Task: estimate the r2SCAN result for a neutral vacancy on the N sublattice (V_N) in titanium tantalum nitride (Ti4TaN4) (I4/m, tetragonal) (N-rich conditions).
Answer: formation energy 3.62 eV

Task: estimate the r2SCAN result for an intermetallic Hf5Hg3(104) slab (P4/mmm, tetragonal).
Answer: work function 4.35 eV

Task: estimate the r2SCAN+rVV10 result for a neutral vacancy on the Te sublattice (V_Te) in RuTeSe (P2_13, cubic) (Te-rich conditions).
Answer: formation energy 4.12 eV

Task: estimate the the RPA on parting layers (on PBEsol's orbitals, with r2SCAN+rVV10's spacing and relaxation) result for calcium tin oxide (CaSn2O3) (Pnma, orthorhombic).
Answer: exfoliation energy by the RPA 19.0 meV/Å²